We ran DFT-r2SCAN on Lu4Pd3PtP4 [Fmm2] and found that its volume is 18.0 Å3/atom.
We ran DFT-PBEsol on ordered Mg0.875Cd0.125O [Cmmm] (on the lattice of Mg7ZnO8) and found that its theoretical band-gap energy is 2.84 eV.
When Zr3Sn [P63/mmc] is calculated with TASK, the density of states within about 0.2 eV of the Fermi energy is 0.718 states/eV per atom.
When NiNbAl2 [P4/mmm] is calculated with PET-OMAD-S (machine-learned potential) (remark: without LO-TO splitting), the highest phonon wavenumber at q = 0 (without LO–TO splitting) is 386 cm⁻¹.
When LiLu2TaO6 [P21/c] is calculated with DFT-r2SCAN, the calculated density is 9.069 g/cm³, the average nearest-neighbor distance is 2.026 Å, the a-axis lattice constant is 5.251 Å, the lattice parameter b is 5.516 Å, the unit-cell edge length c is 9.363 Å and the angle β between the conventional lattice vectors a and c is 121.1 deg.
We ran r2SCAN+D3(BJ) on Zr3TiSe2Te6 [P2/m] and found that its shortest Se–neighbor distance in the first coordination shell is 2.675 Å and its longest Se bond length in the first coordination shell is 2.714 Å.
When LaMg2Zn2 [C2/m] is calculated with DFT-PBEsol, the room-temperature resistivity is 34.5 micro-ohm cm.
When NbPdZn2 [P4/mmm] is calculated with PET-OMat-S (machine-learned potential), the volume is 15.4 Å3/atom.
We ran DFT-HSE06 on Hf3ZrCN2 [I4mm] and found that its ΔH_f is -1.35 eV per atom.
We ran GW (G0W0@r2SCAN) on Sr2BiI [R-3m] and found that its theoretical band-gap energy is 1.93 eV.
When Ti2MoSn [P4/mmm] is calculated with optB86b-vdW, the ΔH_f is -0.34 eV per atom.
We ran PET-OMat-S (machine-learned potential) on HfTiMoCu [P4mm] and found that its volume is 16.5 Å3/atom.
We ran HSE03 on Cu3Au3Ga2 [Fmmm] (remark: doubtful: it relaxed to a cell whose proportions differ from the given one's by over 8%) and found that its volume is 15.1 Å3/atom.
We ran DFT-PBEsol on ordered PrAgZn0.5Hg0.5Ga2 [C222] and found that its theoretical band-gap energy is 0.00 eV.
When CsNaPdH2 [I4mm] is calculated with DFT-PBEsol, the volume is 21.6 Å3/atom.
We ran DFT-PBEsol on ScRhIr2 [P4/mmm] (remark: without LO-TO splitting) and found that its highest phonon wavenumber at q = 0 (without LO–TO splitting) is 260 cm⁻¹.